First-principles data

formula & symmetry & theory & remark & energy relative to the ordered I4/m structure [meV atom⁻¹] \\
\hline
Sr$_{2}$MgWO$_{6}$ (strontium magnesium tungsten oxide) & P4/mcc & PBE0 & doubtful: it includes the strain energy of another functional's geometry & 109.2 \\
Sr2GaTaO6 & P4/mcc & DFT (r2SCAN) & doubtful: it includes the strain energy of another functional's geometry & 32.33 \\
Sr$_{2}$HfSnO$_{6}$ (strontium hafnium tin oxide) & P4/mbm & DFT (PBE) & doubtful: it includes the strain energy of another functional's geometry & 6.786 \\
Sr$_{2}$ZrSnO$_{6}$ (strontium zirconium tin oxide) & P4/mcc & DFT (r2SCAN) & - & 7.436 \\
Sr$_{2}$ZrHfO$_{6}$ (strontium zirconium hafnium oxide) & P4/mbm & PW91 & doubtful: it includes the strain energy of another functional's geometry & -0.034 \\
Sr2ZrTiO6 & P4/mcc & DFT (PBEsol) & - & 12.57 \\
Sr2HfTiO6 & P4/mbm & DFT (PBEsol) & - & 0.183 \\
Sr$_{2}$TiSnO$_{6}$ (strontium titanium tin oxide) & P4/mcc & rigid-ion Morse (force field) & doubtful & 3.746 \\